First-principles data

Calculations on the reaction O-Si(OEt)3* + H → O-Si(OEt)2(OCHMe)* + H2 (hydrogen abstraction by a radical; following O-H* + Si(OEt)4 → O-Si(OEt)3* + EtOH; the grafted Si is bonded to one O of the surface) on SiO$_2$(101) (α-cristobalite, 4.9 single silanols/nm²) (1.63 nm² cell) with transition-state theory on HSE06-D3(BJ)//r2SCAN+rVV10 with a CCSD(T) cluster correction (remark: not checked against measurements) yield a log10 of the rate of crossing the barrier in s⁻¹ (from the gas at 1 Torr, per free site, 100 °C) of 1.4, a log10 of the rate of crossing the barrier in s⁻¹ (from the gas at 1 Torr, per free site, 200 °C) of 2.4, a log10 of the rate of crossing the barrier in s⁻¹ (from the gas at 1 Torr, per free site, 300 °C) of 3.0 and a log10 of the rate of crossing the barrier in s⁻¹ (from the gas at 1 Torr, per free site, 400 °C) of 3.4.